{"compound": "LaYBi2", "space_group": "R-3m", "system": "(11-20) surface, 9.1 Å film", "method": "TM", "density of states within about 0.2 eV of the Fermi energy [states/eV per atom]": 0.242}
{"compound": "hexagonal Nb2RuAl3(10-10)", "space_group": "P63/mmc", "system": "8.9 Å slab", "method": "r2SCAN meta-GGA", "density of states within about 0.2 eV of the Fermi energy [states/eV per atom]": 0.584}
{"compound": "Rh2AsSb", "space_group": "P21/c", "system": "Bi substituting for As, 25% Bi", "method": "rVV10", "density of states within about 0.4 eV of the Fermi energy [states/eV per atom]": 0.520}
{"compound": "tetragonal Sr2As", "space_group": "I4/mmm", "system": "substitutional phosphorus on the arsenic site, 1 in every 10 substituted", "method": "vdW-DF-C09", "remark": "doubtful: it includes the strain energy of another functional's geometry", "substitutional energy [eV]": 0.26}
{"compound": "B2 ScAg(110)", "system": "9.6 Å slab", "method": "DFT-LDA", "density of states within about 0.2 eV of the Fermi energy [states/eV per atom]": 1.102}
{"compound": "monoclinic LiVTiSe4(010)", "space_group": "Cm", "system": "6.9 Å slab", "method": "r2SCAN meta-GGA", "ionization energy [eV]": 5.52}
{"compound": "tetragonal MoCo8", "space_group": "I4/mmm", "method": "rev-vdW-DF2", "remark": "doubtful: it includes the strain energy of another functional's geometry", "ΔH_f [eV per atom]": 0.04}
{"compound": "tetragonal HgTlCl(100)", "space_group": "P4/nmm", "system": "6.5 Å slab", "method": "r2SCAN meta-GGA", "ionization energy [eV]": 5.68}
{"compound": "monoclinic ordered Ga0.6Al0.4As0.8Sb0.2(010)", "space_group": "Cm", "system": "8.2 Å slab", "method": "HSE06 hybrid DFT", "computed energy gap [eV]": 1.56}
{"compound": "Al2C", "space_group": "P63/mmc", "method": "MS-B86bl", "density of states within about 0.2 eV of the Fermi energy [states/eV per atom]": 0.055}
{"compound": "monoclinic NbW4S10", "space_group": "Cm", "method": "r²SCAN+D3(BJ)", "unit cell dimension a [Å]": 12.29, "lattice constant b [Å]": 3.209, "c-axis lattice parameter [Å]": 14.33, "density [g/cc]": 7.035, "average distance from each atom to its closest neighbor [Å]": 2.405, "cell angle beta (conventional cell) [degrees]": 106.4}
{"compound": "monoclinic ZrSnPtS6", "space_group": "Cm", "system": "isolated sheet, layer count 2", "method": "HSE06 hybrid DFT", "ionization energy [eV]": 7.01}
{"compound": "Sr3BiS4", "space_group": "I4/mmm", "system": "(100) surface, 9.0 Å film", "method": "DFT (PBEsol)", "remark": "doubtful", "work function [eV]": 2.68}
{"compound": "La4Y6PdPt3", "space_group": "P1", "method": "PET-OMat-S (machine-learned potential)", "Hill-averaged shear modulus G_H [GPa]": 23.20, "Young's modulus E in the Hill approximation [GPa]": 59.48, "highest Gamma-point phonon wavenumber of the calculated cell [cm^-1]": 161.4, "ΔH_mix relative to La2Y3Pt2 (C2/m) and La2Y3Pd2 (C2/m) [meV atom⁻¹]": -0.781, "ν (Hill average)": 0.282, "longitudinal wave speed c_L in a polycrystal [km/s]": 3.210}
{"compound": "Sn4PSe3", "space_group": "I4/mmm", "method": "HISS", "computed energy gap [eV]": 0.00}
{"compound": "Ba5SbP2", "space_group": "Fmmm", "system": "neutral P vacancy, 32-atom cell", "method": "HSEsol", "density of states within about 0.4 eV of the Fermi energy [states/eV per atom]": 0.532}
{"compound": "Ta5Pt", "space_group": "Cmmm", "system": "(010) surface, 20.2 Å film", "method": "HSE06 hybrid DFT", "work function [eV]": 4.66}
{"compound": "tetragonal Mg6CrMnO8", "space_group": "P4/mmm", "system": "neutral magnesium-site vacancy (site 1 of 3), 32-atom simulation cell, with respect to the elemental phases", "method": "r²SCAN+rVV10", "remark": "doubtful: it includes the strain energy of another functional's geometry", "formation enthalpy [eV]": 1.71}
{"compound": "tetragonal VW7Mo4Pd4", "space_group": "I4mm", "method": "DFT (PBEsol)", "remark": "doubtful: the average over energy may be far from the value at the Fermi level itself, and can even change the other way", "density of states within about 0.4 eV of the Fermi energy [states/eV per atom]": 0.721}
{"compound": "monoclinic Ag4CdGe2S7", "space_group": "Cc", "system": "substitutional chlorine on the sulfur site (site 6 of 7), 1 in every 14 substituted", "method": "r²SCAN+rVV10", "net spin magnetic moment per cell [Bohr magnetons]": 1, "highest spin magnetic moment among all atomic sites [Bohr magnetons]": 0.207}
{"compound": "CaPdZn2Ge", "space_group": "Imm2", "method": "PET-OMAD-S (machine-learned potential)", "Hill-averaged shear modulus G_H [GPa]": 22.44, "Young's modulus E in the Hill approximation [GPa]": 61.48, "ν (Hill average)": 0.370, "longitudinal wave speed c_L in a polycrystal [km/s]": 4.107, "transverse elastic wave velocity in the polycrystal [km/s]": 1.866, "Debye temperature from elastic constants [K]": 238.8}
{"compound": "trigonal Ni2Cu7", "space_group": "P-31m", "system": "neutral nickel-site vacancy, 27-atom host supercell, Ni-rich regime", "method": "r2SCAN meta-GGA", "formation enthalpy [eV]": 1.24}
{"compound": "tetragonal AuCu2SiS4(100)", "space_group": "I-42m", "system": "8.0 Å slab", "method": "DFT (PBEsol)", "computed energy gap [eV]": 0.00}
{"compound": "tetragonal Al3NP2", "space_group": "P-4m2", "method": "r2SCAN meta-GGA", "unit cell dimension a [Å]": 3.630, "c-axis lattice parameter [Å]": 15.05}